Computed values

formula & space group & case & functional & remark & result \\
\hline
Ni3Si & Pm-3m & on the lattice of Ni3Ge & PW91 & - & largest spin moment on one atom 0.000 μB; Poisson's ratio (Hill average) 0.278; longitudinal speed of sound in a polycrystal 5.974 km/s; transverse speed of sound in a polycrystal 3.312 km/s; elastic Debye temperature 486.8 K \\
Mo2S3Se & P3m1 & - & LAK & doubtful: it includes the strain energy of another functional's geometry & formation energy -0.85 eV per atom \\
MgZrO$_3$ (magnesium zirconate) & R3c, #161 & - & DFT (PBE) & - & formation energy -3.13 eV per atom \\
sulvanite copper niobium selenide & P$\bar{4}$3m, #215 & - & r2SCAN meta-GGA & - & formation energy -0.61 eV per atom \\